DFT results

[RPBE//r2SCAN+rVV10] β-Si3N4(0001) with 6.0 NH2 and 6.0 NH per nm², reaction N-Ta(NH2)2(NMe2)2* + NH3 → N-Ta(NH2)3(NMe2)* + HNMe2 (co-reactant's ligand exchange; following N-H* + Ta(NMe2)5 → N-Ta(NMe2)4* + HNMe2 and then N-Ta(NMe2)4* + NH3 → N-Ta(NH2)(NMe2)3* + HNMe2 and then N-Ta(NH2)(NMe2)3* + NH3 → N-Ta(NH2)2(NMe2)2* + HNMe2; the grafted Ta is bonded to one NH of the surface), 1.50 nm² cell (remark: not checked against measurements; includes a rearrangement after desorption): desorption energy E_des of the gaseous product = -1.24 eV
[rev-vdW-DF2//r2SCAN+rVV10] non-crystalline SiO₂ bearing 4.1 surface OH groups per nm², reaction O-H* + O-La(OH)2* → (O)2La(OH)* + H2O (condensation; following O-H* + LaCp3 → O-La(C5H5)2* + CpH and then O-La(C5H5)2* + H2O → O-La(C5H5)(OH)* + CpH and then O-La(C5H5)(OH)* + H2O → O-La(OH)2* + CpH; the grafted La is bonded to two O and three OH of the surface), simulation box cross-sectional area: 1.45 nm2 (remark: not checked against measurements; one patch of a glass that a learned potential made; other bonds change too): desorption energy E_des of the gaseous product = 0.87 eV